PdPtGe2Se2 in P21, no. 4 by r2SCAN+rVV10 => atomic volume 18.4 Å³/atom
lanthanum ruthenium silicide LaRuSi in P4/nmm, no. 129 by r2SCAN+rVV10 => calculated density 6.98 g cm⁻³, ΔE vs. competing phases -35 meV per atom, cohesive energy (E_coh) 6.08 eV per atom, density of states at the Fermi energy 0.73 per eV per atom
Cs3Te2Cl2 in I4/mmm, no. 139 by r2SCAN+rVV10 => atomic volume 38.3 Å³/atom
orthorhombic silicon disulfide in Ibam, no. 72 by r2SCAN+rVV10 => formation energy per atom -0.75 eV per atom [experiment: formation enthalpy = -250.6 kJ/mol (298 K)]